## Pt4PdS8 [R-3m], neutral point defect V_{S} (3-fold site), 26-atom cell, μi = μi(pure element)
PET-OMAD-S (machine-learned potential) results
E_f: 1.98 eV

## V3Pd4 [P6/mmm], neutral point defect O_{i}, Pd-rich case, periodic cell with 28 atoms
BEEF-vdW results
remark: doubtful: it includes the strain energy of another functional's geometry
E_f: -1.45 eV

## InGaAl2Sb4 [Amm2], neutral Ga-on-Al antisite (site 2 of 2), 32-atom cell, from the pure elements
DFT (r2SCAN) results
E_f: 0.10 eV

## Ca2Pt4CuSi3 [P-4m2], neutral point defect Cu_{Si} (4-fold site), 30-atom cell, μi = μi(pure element)
DFT (PBEsol) results
E_f: 1.17 eV

## Pt2BiTe3 [P-3m1], neutral point defect Te_{Bi}, 36-atom cell, μi = μi(pure element)
r2SCAN+SOC results
E_f: -0.11 eV

## ordered W0.25Mo0.75S0.5Se1.5 [Pm], neutral point defect V_{Se} (site 1 of 6), 24-atom cell, μi = μi(pure element)
SCAN+rVV10 results
remark: doubtful: it includes the strain energy of another functional's geometry
E_f: 2.98 eV

## TaCoAl2 [P4/mmm], neutral point defect V_{Al}, 32-atom cell, μi = μi(pure element)
DFT (PBEsol) results
E_f: 3.29 eV

## Ba3MgAg3 [P-1], neutral point defect V_{Ba} (7-fold site), 28-atom cell, μi = μi(pure element)
DFT (PBEsol) results
E_f: 1.81 eV

## Na2HOBr [P21/m], neutral point defect V_{Na} (4-fold site), 30-atom cell, μi = μi(pure element)
optB88-vdW results
remark: doubtful: it includes the strain energy of another functional's geometry
E_f: 4.10 eV

## Ti3AgAl4 [P2/m], neutral point defect V_{Al} (next to 2 Ag, 4 Al and 6 Ti), 32-atom cell, μi = μi(pure element)
DFT-LDA results
remark: doubtful: it includes the strain energy of another functional's geometry
E_f: 2.73 eV

## SnSi6 [C2/m], neutral point defect V_{Si} (site 5 of 6), Si-rich case, periodic cell with 42 atoms
DFT (r2SCAN) results
remark: doubtful
E_f: 3.64 eV

## Y2Ni4CuP3 [P-4m2], neutral point defect Cu_{Ni} (site 3 of 3), 40-atom cell, μi = μi(pure element)
hybrid DFT (HSE06) results
remark: doubtful: it includes the strain energy of another functional's geometry
E_f: 0.79 eV

## Tl2O [R-3m], neutral Tl vacancy (site 2 of 2), 24-atom cell, O-rich
SevenNet-0 (machine-learned potential) results
remark: doubtful: it includes the strain energy of another functional's geometry
E_f: -0.35 eV

## Rh2Pt [I4/mmm], neutral point defect Pt_{Rh}, Pt-rich case, periodic cell with 27 atoms
SevenNet-l3i5 (machine-learned potential) results
E_f: -0.07 eV

## Mn4SnO8 [C2/m], neutral point defect V_{Mn} (4-fold site), 26-atom cell, μi = μi(pure element)
DFT (PBEsol) results
remark: not the ground state
E_f: 3.51 eV

## Ag2CuVTe4 [P-42m], neutral point defect Cu_{Ag}, 32-atom cell, μi = μi(pure element)
hybrid DFT (HSE06) results
remark: doubtful: it includes the strain energy of another functional's geometry
E_f: -0.28 eV

## Ti2Mo4Si5 [C2/c], neutral point defect V_{Mo} (8-fold site), 44-atom cell, μi = μi(pure element)
hybrid DFT (HSE06) results
remark: doubtful: it includes the strain energy of another functional's geometry
E_f: 0.99 eV

## Nb4AlC2P [P-6m2], neutral point defect C_{P}, 32-atom cell, μi = μi(pure element)
MACE-MPA-0 (machine-learned potential) results
E_f: 2.26 eV

## NbW3S7Se [P3m1], neutral point defect S_{i}, 36-atom cell, μi = μi(pure element)
DFT-LDA results
remark: doubtful: it includes the strain energy of another functional's geometry
E_f: 1.21 eV

## ScTi2Co3 [P4/mmm], neutral point defect V_{Sc}, 24-atom cell, μi = μi(pure element)
MACE-MPA-0 (machine-learned potential) results
E_f: 2.60 eV

## TaWO4 [Cm], neutral point defect V_{W}, 36-atom cell, μi = μi(pure element)
r2SCAN+D3(BJ) results
E_f: 3.96 eV

## ordered InSe0.75S0.25 [Pm], neutral point defect V_{S}, 32-atom cell, μi = μi(pure element)
rVV10 results
E_f: 2.42 eV

## MnCo3Ga2 [Cmmm], neutral point defect Ga_{Mn}, 24-atom cell, μi = μi(pure element)
hybrid DFT (HSE06) results
remark: doubtful: it includes the strain energy of another functional's geometry
E_f: 0.13 eV

## Y6NiSn2 [P-62m], neutral point defect Ni_{Sn}, 27-atom cell, μi = μi(pure element)
DFT (r2SCAN) results
remark: doubtful
E_f: 0.64 eV